Calculations on WGe2 (I4/mmm) with PBE yield a density of states within about 0.2 eV of the Fermi energy of 0.312 states/eV per atom and a Fermi-surface average of vF of 4.650 10⁵ m/s.
With LDA, we obtain for MoS4Sn (Cm, no. 8) (-0.8% uniaxial strain along [010]) a density of states within about 0.2 eV of the Fermi energy of 0.330 states/eV per atom, an E_strain of 0.531 meV atom⁻¹ and a uniaxial tensile stress (negative in compression) of -1.117 GPa.
Calculations on C4HfTa3 (Pm-3m, no. 221) with PBE yield a density of states within about 0.2 eV of the Fermi energy of 0.278 states/eV per atom.
Calculations on CrTaSe4 (P-6m2) with r2SCAN (remark: doubtful: a missing or small moment may come from starting with too little spin, or none) yield a density of states within about 0.2 eV of the Fermi energy of 0.428 states/eV per atom.
With SCAN, we obtain for TaVN2 (Pmm2) a density of states within about 0.2 eV of the Fermi energy of 0.075 states/eV per atom.
Calculations on MoReSe4 (P-6m2, no. 187) with rev-vdW-DF2 yield a density of states within about 0.2 eV of the Fermi energy of 0.595 states/eV per atom, a spin polarization ratio near the Fermi energy of 9.27 % and a largest on-site spin moment of 0.281 μ_B.
Calculations on CrS4V (P-6m2, no. 187) (+6.75% shear strain between [11-20] and [0001]) with vdW-DF-C09 yield a density of states within about 0.2 eV of the Fermi energy of 0.463 states/eV per atom, a spin polarization ratio near the Fermi energy of -12.58 %, a largest on-site spin moment of 0.326 μ_B, an E_strain of 3.790 meV atom⁻¹ and a shear stress of 0.871 GPa.
With PBEsol, we obtain for Se (Pmma) (+1.2% biaxial strain in the (100) plane) a density of states within about 0.2 eV of the Fermi energy of 0.480 states/eV per atom, an E_strain of 1.510 meV atom⁻¹ and an avg. in-plane stress (+ = tension) of 1.217 GPa.
Calculations on AgSn (R-3m, no. 166) (on the lattice of AgAl) with revPBE yield a density of states within about 0.2 eV of the Fermi energy of 0.302 states/eV per atom.
Calculations on Hf4CN3 (Pm-3m) (+1% biaxial strain in the (001) plane) with LDA (VWN) yield a density of states within about 0.2 eV of the Fermi energy of 0.278 states/eV per atom.
With LAK, we obtain for HfN4Nb2Ta (P2/m, no. 10) (at 2.5 GPa) a density of states within about 0.2 eV of the Fermi energy of 0.382 states/eV per atom.
Calculations on face-centered cubic Pt with r2SCAN yield a density of states within about 0.2 eV of the Fermi energy of 1.727 states/eV per atom and a Fermi-surface average of vF of 4.335 10⁵ m/s.
Calculations on CoPd (R-3m) (+1% uniaxial strain along [0001]) with PBEsol yield a density of states within about 0.2 eV of the Fermi energy of 1.099 states/eV per atom, a Fermi-surface average of vF of 3.556 10⁵ m/s, a spin polarization ratio near the Fermi energy of -73.24 %, a largest on-site spin moment of 1.887 μ_B, an E_strain of 1.238 meV atom⁻¹ and a uniaxial tensile stress (negative in compression) of 3.233 GPa. When unstrained CoPd (phase not stated) is measured, the ordered moment is 2 μB (for Co, neutron diffraction).
With PBEsol, we obtain for AgCu2Ni (P4/mmm, no. 123) (remark: doubtful) a density of states within about 0.2 eV of the Fermi energy of 0.545 states/eV per atom and a Fermi-surface average of vF of 4.796 10⁵ m/s.
With r2SCAN, we obtain for Co2La2O3Se2 (I4/mmm, no. 139) (no spin) (remark: doubtful) a density of states within about 0.2 eV of the Fermi energy of 0.296 states/eV per atom.
With PBE, we obtain for BiCd3P (Cmme, no. 67) (at 0.5 GPa) (remark: doubtful) a density of states within about 0.2 eV of the Fermi energy of 0.320 states/eV per atom.
Calculations on Ga2LaPt3 (P6/mmm, no. 191) (+3% biaxial strain in the (0001) plane) with PBEsol yield a density of states within about 0.2 eV of the Fermi energy of 0.400 states/eV per atom, an E_strain of 26.00 meV atom⁻¹ and an avg. in-plane stress (+ = tension) of 7.293 GPa.
Calculations on CrN2Nb (P4/mmm, no. 123) with PBEsol yield a density of states within about 0.2 eV of the Fermi energy of 0.457 states/eV per atom, a Fermi-surface average of vF of 5.921 10⁵ m/s, a spin polarization ratio near the Fermi energy of 3.39 % and a largest on-site spin moment of 2.370 μ_B.
Calculations on NaCl-type PSn with PBE+D3(BJ) yield a density of states within about 0.2 eV of the Fermi energy of 0.319 states/eV per atom, a Fermi-surface average of vF of 13.93 10⁵ m/s and a relative energy E_rel (reference: I4mm structure) of -8.91 meV atom⁻¹.
With r2SCAN, we obtain for BiPt (P63/mmc, no. 194) (on the lattice of PtSn) a density of states within about 0.2 eV of the Fermi energy of 0.404 states/eV per atom and a Fermi-surface average of vF of 9.175 10⁵ m/s.
Calculations on Cu3Au-type MnZn3 with LDA (remark: not the ground state) yield a density of states within about 0.2 eV of the Fermi energy of 0.462 states/eV per atom, a Fermi-surface average of vF of 4.022 10⁵ m/s, a spin polarization ratio near the Fermi energy of 13.84 % and a largest on-site spin moment of 1.828 μ_B. In experiments on MnZn3 (α), the ordered moment is 2.5 μB (for Mn, neutron diffraction).
Calculations on ordered Hf0.5Ti0.5NbN2 (Pmm2, no. 25) with PBEsol yield a density of states within about 0.2 eV of the Fermi energy of 0.423 states/eV per atom.
Calculations on NaMg2As2 (R-3m) with rev-vdW-DF2 yield a density of states within about 0.2 eV of the Fermi energy of 0.326 states/eV per atom, a direction-averaged Drude plasma frequency of 3.234 eV, a Drude ħω_p (ab-plane component) of 1.696 eV, an unscreened plasma frequency along c of 5.062 eV, a bulk resistivity × MFP, directional mean of 27.51 10⁻¹⁶ Ω m² and an in-plane ρλ product of 67.87 10⁻¹⁶ Ω m².
Calculations on Pb2AuTaO6 (Fm-3m) with PBEsol yield a density of states within about 0.2 eV of the Fermi energy of 0.264 states/eV per atom.
Calculations on AuPdSn2 (P-3m1, no. 164) (-1% uniaxial strain along [0001]) with LAK yield a density of states within about 0.2 eV of the Fermi energy of 0.348 states/eV per atom, a Fermi-surface average of vF of 9.801 10⁵ m/s, an E_strain of 0.746 meV atom⁻¹ and a uniaxial tensile stress (negative in compression) of -0.990 GPa.
Calculations on ordered Sn0.375Si0.125Ge0.5 (P-43m, no. 215) with PBE yield a density of states within about 0.2 eV of the Fermi energy of 0.025 states/eV per atom.
Calculations on WC-type NbN (P-6m2) (-3% biaxial strain in the (0001) plane) with r2SCAN yield a density of states within about 0.2 eV of the Fermi energy of 0.074 states/eV per atom, an E_strain of 50.57 meV atom⁻¹ and an avg. in-plane stress (+ = tension) of -25.82 GPa.
With PW91, we obtain for Ru2FeNi (C2/m) a density of states within about 0.2 eV of the Fermi energy of 1.119 states/eV per atom, a Fermi-surface average of vF of 3.622 10⁵ m/s, a spin polarization ratio near the Fermi energy of -3.62 % and a largest on-site spin moment of 2.335 μ_B.
Calculations on Ag3Ca (I4/mmm, no. 139) with PBEsol yield a density of states within about 0.2 eV of the Fermi energy of 0.411 states/eV per atom and a Fermi-surface average of vF of 8.230 10⁵ m/s.
With PBE, we obtain for NbW (Pm-3m, no. 221) a density of states within about 0.2 eV of the Fermi energy of 0.611 states/eV per atom, a Fermi-surface average of vF of 7.888 10⁵ m/s, a Hill shear modulus of 80.99 GPa, a Young's modulus E in the Hill approximation of 218.4 GPa and a relative energy E_rel (reference: Cmmm structure) of 4.49 meV atom⁻¹.
Calculations on ordered RuNiSi0.5Ge1.5 (Pm, no. 6) (on the lattice of Co2Ni2SiGe3) with RPBE yield a density of states within about 0.2 eV of the Fermi energy of 0.282 states/eV per atom.
With r2SCAN, we obtain for Al3MoNiPt (Amm2, no. 38) a density of states within about 0.2 eV of the Fermi energy of 0.534 states/eV per atom.